* AuAg(001) in Pmma, 10.0 Å thick film: HSE06 density of states N(E) averaged over approximately EF ± 0.2 eV 0.242 states/eV per atom
* Zr₃Pt₂Se₁₀ in C2/m: HSE06+D3 theoretical bandgap 1.1 eV
* Lu2Au2In in P4/mbm, Cd substituting for Au, 1 in 12: r²SCAN+rVV10 density of states N(E) averaged over approximately EF ± 0.4 eV 0.492 states/eV per atom
* SrMnF6 in R-3m, (11-20) surface, 10.7 Å film: PBEsol+U VBM depth below vacuum 8.9 eV
* MgSiO₃ post-perovskite, Si-site Cr, 1-in-12 replacement: r²SCAN+rVV10 net spin magnetization integrated over the cell 2 μB, highest spin magnetic moment among all atomic sites 1.818 μB
* Mg₇InSn₂(100) in I4/mmm, 9.6 Å thick film: MS-B86bl workfunction 3.5 eV
* LiZnCl₃ in C2/m: r²SCAN+D4 atomic volume 23 Å³/atom
* V2Ru3 in I4/mmm, neutral Ru vacancy (4-fold site), 25-atom cell, V-rich: r2SCAN energy of formation 1.1 eV
* Mo₁₀Si₅P in C2, neutral Si-site vacancy (next to 10 Mo), 32-atom supercell: r2SCAN density of states N(E) averaged over approximately EF ± 0.4 eV 0.622 states/eV per atom
* V₃Ag₂SbS₆ in P-62m, neutral Sb antisite on the Ag site, 36-atom supercell: PBEsol density of states N(E) averaged over approximately EF ± 0.4 eV 0.373 states/eV per atom
* Cs₂NaTiBr₆(110) in Fm-3m, 7.7 Å thick film: r2SCAN VBM depth below vacuum 4.8 eV
* Ru₄NiAl₅ in C2/m: PBEsol atomic volume 13 Å³/atom
* K₂NaCoN₆O₁₂ in Fm-3, neutral O-site vacancy, 44-atom supercell: PBEsol theoretical largest spacing between adjacent energy levels near the Fermi level 1.104 eV, theoretical energy gap between occupied and unoccupied states 1.104 eV
* Co₃Ag₂Cu₃ in Cm, neutral Cu-site vacancy (next to 3 Ag, 5 Co and 4 Cu), 24-atom supercell: HISS density of states N(E) averaged over approximately EF ± 0.4 eV 0.236 states/eV per atom, spin polarization P close to the Fermi level -11.59 %, net spin magnetization integrated over the cell 17.57 μB, highest spin magnetic moment among all atomic sites 2.031 μB
* GdCu in Pm-3m: r2SCAN density of states N(E) averaged over approximately EF ± 0.2 eV 0.897 states/eV per atom, average Fermi velocity 4.465 10⁵ m/s, spin polarization P close to the Fermi level 20.24 %, highest spin magnetic moment among all atomic sites 7.226 μB
* Sc₅GeS₅ in C2/m, S-site N (site 2 of 3), 1-in-20 replacement: r²SCAN+SOC (remark: doubtful: it includes the strain energy of another functional's geometry) substitution energy E_sub 1.5 eV